Simulation summary

[HISS] an O vacancy with 2 La in place of 2 Hf beside it near the interface of orthorhombic HfO2(100) on amorphous SiO2, 0.7 Å into the orthorhombic HfO2 from interface 1 (remark: one site in one model; includes a wider rearrangement of the stack; the same calculation in HSE06 missed its lab check): ε(0/-2) − E_VBM (orthorhombic HfO2) = 6.23 eV
[TASK] O-vacancy defect near the HfO2(100) (orthorhombic)/Al2O3 (amorphous) interface, a-Al2O3 side, 1.3 Å from interface 1, site with 3 Al nearest neighbors (remark: one site in one model; a metastable level in HSE06; the same calculation in HSE06 missed its lab check): ε(+1/0) − E_VBM (orthorhombic HfO2) = 3.03 eV